Computed values

DFT-HSE06 predicts that ZnHg2CdTe4 (R3m) (remark: doubtful: it includes the strain energy of another functional's geometry) has a ΔEf of -0.17 eV/atom.
MACE-MPA-0 (machine-learned potential) gives CuPb2O2ClBr (I4mm) a ΔEf of -1.05 eV/atom.
DFT-PBEsol predicts that BiNi2SbAs2 (P2_1) has a ΔEf of -0.19 eV/atom.
PBEsol+D3 gives CsNa2Au3Sb2 (R-3m) a ΔEf of -0.28 eV/atom.
MACE-MPA-0 (machine-learned potential) gives BaCuSeO6 (P312) a ΔEf of -1.22 eV/atom.
DFT-r2SCAN gives ZnK2GeSe4 (P4/nbm) a ΔEf of -0.96 eV/atom.
DFT-PBEsol predicts that GaIn3AsSb3 (R3m) has a ΔEf of -0.09 eV/atom.
DFT-r2SCAN predicts that AgCeCa2S4 (P2/m) (remark: doubtful: it includes the strain energy of another functional's geometry) has a ΔEf of -1.93 eV/atom.
DFT-HSE06 gives Ga2AgCuS3Te (Cm) a ΔEf of -0.55 eV/atom.
DFT (LDA) predicts that calcium peroxide (Fm-3m) (remark: doubtful: a missing or small moment may come from starting with too little spin, or none) has a ΔEf of -1.52 eV/atom. Experimentally, CaO2 (I4/mmm) has a formation enthalpy of -661 kJ/mol (298 K).
DFT-r2SCAN predicts that Ga2Ni4CdMg (Cmmm) has a ΔEf of -0.20 eV/atom.
SevenNet-0 (machine-learned potential) gives CuPbAsS4 (I-4) (I-4 ordering, 33% unlike pairs) a ΔEf of -0.15 eV/atom.